Within rev-vdW-DF2, the formation of 2 H* from surface-bound H₂ on the (110) facet of Mo with C₆H₆ already adsorbed at an areal density of 1.1 nm⁻² (lateral cell area: 1.75 nm²) (remark: this method missed its lab check on clean surfaces' barriers) is found to have an activation energy from the adsorbed reactant of 0.09 eV, a reverse activation energy relative to the separately adsorbed products of 1.15 eV and an E_a,app (from the gas-phase reactant) of -0.31 eV.
the reaction CHCHCHCCCO* → CHCHCHCC* + CO* on Ru(10-11) was studied in rev-vdW-DF2 (remark: this method missed its lab check), where its activation energy from the adsorbed reactant equals 0.37 eV.
Al–ligand bond scission in Al(CH₃CH(CH₂)CH₃)F* yielding AlF* and CH₃CH(CH₂)CH₃* on the Al/Ni-terminated (110) surface of NiAl was studied in RPBE//rev-vdW-DF2, where its activation energy from the adsorbed reactant equals 1.10 eV.
CH₃Cl(ads) → CH₃(ads) + Cl(ads) on the Rh(111) surface was studied in RPBE//rev-vdW-DF2, where its activation energy from the adsorbed reactant equals 1.02 eV and its E_a,app (from the gas-phase reactant) equals 1.09 eV.